NiSc2Mg2 (I4/mmm, #139), (001) biaxial strain, ε = -2% by r2SCAN meta-GGA => lowest zone-centre optic mode frequency (negative when imaginary) 119.0 1/cm
Cd2CaCs2S4 (C2/m, #12) by DFT (PBEsol) => lowest zone-centre optic mode frequency (negative when imaginary) 41.46 1/cm, average high-frequency dielectric constant 4.827, zero-frequency electronic refractive index (directional average) 2.197
SnCoBa2 (R3m, #160) by DFT (PBEsol) => lowest zone-centre optic mode frequency (negative when imaginary) 54.49 1/cm
Mo4W3Ta (Pmmm, #47), (100) biaxial strain, ε = +0.75% by r2SCAN meta-GGA => lowest zone-centre optic mode frequency (negative when imaginary) 98.68 1/cm
W6MoTa (Cmmm, #65) by PET-OMat-S (machine-learned potential) => lowest zone-centre optic mode frequency (negative when imaginary) 129.7 1/cm
Sn4SSe2Te (Cmmm) by SevenNet-0 (machine-learned potential) => lowest zone-centre optic mode frequency (negative when imaginary) -65.60 1/cm
Ga5InAs6 (P3m1, #156), cell parameters taken from InGa5P6 by MACE-MPA-0+D3(BJ) (machine-learned potential) => lowest zone-centre optic mode frequency (negative when imaginary) 27.90 1/cm
PbLiF3 (R3m, #160) by DFT (PBEsol) => lowest zone-centre optic mode frequency (negative when imaginary) 61.85 1/cm, average high-frequency dielectric constant 3.498, zero-frequency electronic refractive index (directional average) 1.870, optical birefringence (extraordinary minus ordinary) -0.007
SrSnV2O8 (P-3m1), -3% biaxial strain in the (11-20) plane by DFT (PBEsol) => lowest zone-centre optic mode frequency (negative when imaginary) -66.35 1/cm, average high-frequency dielectric constant 3.750, zero-frequency electronic refractive index (directional average) 1.937
Ag3Cd2BiO6 (C2/m), -3% biaxial strain in the (010) plane, other dimensions held by r2SCAN meta-GGA => lowest zone-centre optic mode frequency (negative when imaginary) 22.06 1/cm
In4AuCuSc6 (I4/mmm, #139), (001) biaxial strain, ε = -1.5% by MACE-MPA-0 (machine-learned potential) => lowest zone-centre optic mode frequency (negative when imaginary) 27.70 1/cm
ZrO2 (zirconium(IV) oxide) (Pca2_1, #29) by DFT (PBEsol) => lowest zone-centre optic mode frequency (negative when imaginary) 124.0 1/cm, mean κ_lat (T = 300 K) 9.089 W m-1 K-1, average lattice thermal conductivity of the isotopically pure crystal at 300 K 9.170 W m-1 K-1; vs lab value: ZrO2 (cubic, Fm-3m): thermal conductivity = 2 W/(m K) (ceramic)